First-principles data

C8H10I2 (space group C2/c) / r²SCAN+rVV10 / electrons per atom (filled shells, C 2p): 3.2 / electrons per atom (filled shells, H 1s): 0.7 / band centre from the valence band top (filled shells, H 1s): -5.06 eV / electrons per atom (filled shells, I 5p): 5.0 / band centre from the valence band top (filled shells, I 5p): -1.61 eV
Mg2SrSb2 (space group P-3m1) / r²SCAN+rVV10 / electrons per atom (filled shells, Sb 5s): 1.8 / band centre from the valence band top (filled shells, Sb 5s): -8.77 eV / electrons per atom (filled shells, Sb 5p): 5.0 / band centre from the valence band top (filled shells, Sb 5p): -1.82 eV
CoFe4 (space group I4/m) / r2SCAN / electrons per atom (filled shells, Fe 3d): 6.8 / band centre from the Fermi level (filled shells, Fe 3d): -2.50 eV / electrons per atom (filled shells, Co 3d): 7.8 / band centre from the Fermi level (filled shells, Co 3d): -2.59 eV
Mo6W (space group I4/mmm) / r2SCAN / electrons per atom (filled shells, W 5d): 4.8 / band centre from the Fermi level (filled shells, W 5d): -3.13 eV / electrons per atom (filled shells, Mo 4d): 5.2 / band centre from the Fermi level (filled shells, Mo 4d): -3.00 eV
ScPdPtAl (space group F-43m) / r2SCAN / electrons per atom (filled shells, Al 3p): 2.4 / band centre from the Fermi level (filled shells, Al 3p): -3.59 eV
IrCaCsCl6 (space group P312) / r²SCAN+rVV10 / electrons per atom (filled shells, Cs 5p): 6.0 / band centre from the valence band top (filled shells, Cs 5p): -7.44 eV / electrons per atom (filled shells, Ir 5d): 7.4 / band centre from the valence band top (filled shells, Ir 5d): -2.02 eV / electrons per atom (filled shells, Cl 3p): 5.5 / band centre from the valence band top (filled shells, Cl 3p): -2.90 eV
HgGaPaO5 (space group C2/c) / r2SCAN / electrons per atom (filled shells, Pa 6d): 1.6 / band centre from the valence band top (filled shells, Pa 6d): -2.99 eV / electrons per atom (filled shells, Pa 5f): 1.5 / band centre from the valence band top (filled shells, Pa 5f): -1.75 eV / electrons per atom (filled shells, O 2p): 4.8 / band centre from the valence band top (filled shells, O 2p): -2.03 eV
ThRb4O4 (space group C2/m) / r2SCAN / electrons per atom (filled shells, O 2p): 5.1 / band centre from the valence band top (filled shells, O 2p): -1.08 eV
Fe2CdKBr8 (space group C2/m) / r²SCAN+U+rVV10 / electrons per atom (filled shells, K 3p): 6.0 / band centre from the Fermi level (filled shells, K 3p): -13.06 eV / electrons per atom (filled shells, Cd 4d): 10 / band centre from the Fermi level (filled shells, Cd 4d): -8.23 eV / electrons per atom (filled shells, Fe 3d): 6.1 / band centre from the Fermi level (filled shells, Fe 3d): -5.29 eV
CaScGa3 (space group Cmcm) / r2SCAN / electrons per atom (filled shells, Sc 3d): 1.7 / band centre from the Fermi level (filled shells, Sc 3d): -1.38 eV / electrons per atom (filled shells, Ga 4s): 1.1 / band centre from the Fermi level (filled shells, Ga 4s): -6.66 eV / electrons per atom (filled shells, Ga 4p): 2.6 / band centre from the Fermi level (filled shells, Ga 4p): -2.40 eV
Tl3SO4F (space group P-43m) / r2SCAN / electrons per atom (filled shells, Tl 6s): 1.8 / band centre from the valence band top (filled shells, Tl 6s): -2.94 eV / electrons per atom (filled shells, Tl 6p): 0.5 / band centre from the valence band top (filled shells, Tl 6p): -3.77 eV / electrons per atom (filled shells, S 3p): 1.2 / band centre from the valence band top (filled shells, S 3p): -6.47 eV
NiZr2Mg (space group P4mm) / r2SCAN / electrons per atom (filled shells, Zr 4d): 3.2 / band centre from the Fermi level (filled shells, Zr 4d): -1.62 eV / electrons per atom (filled shells, Ni 3d): 8.9 / band centre from the Fermi level (filled shells, Ni 3d): -2.05 eV
C8H11Cl2CuN2 (space group P-1) / r²SCAN+rVV10 / electrons per atom (filled shells, N 2p): 3.3 / band centre from the valence band top (filled shells, N 2p): -6.40 eV / electrons per atom (filled shells, H 1s): 0.6 / band centre from the valence band top (filled shells, H 1s): -6.86 eV / electrons per atom (filled shells, Cu 3d): 9.6 / band centre from the valence band top (filled shells, Cu 3d): -1.20 eV
AgHgS2O8 (space group C2/m) / r2SCAN / electrons per atom (filled shells, Ag 4d): 9.4 / band centre from the valence band top (filled shells, Ag 4d): -2.44 eV / electrons per atom (filled shells, Hg 5d): 9.9 / band centre from the valence band top (filled shells, Hg 5d): -4.97 eV / electrons per atom (filled shells, S 3p): 1.2 / band centre from the valence band top (filled shells, S 3p): -6.57 eV
GaRuNiSc (space group F-43m) / r2SCAN / electrons per atom (filled shells, Ga 4s): 1.2 / band centre from the Fermi level (filled shells, Ga 4s): -7.44 eV / electrons per atom (filled shells, Ga 4p): 2.4 / band centre from the Fermi level (filled shells, Ga 4p): -3.55 eV
Ag3SeO4F (space group P-43m) / r2SCAN / electrons per atom (filled shells, F 2p): 5.7 / band centre from the valence band top (filled shells, F 2p): -3.01 eV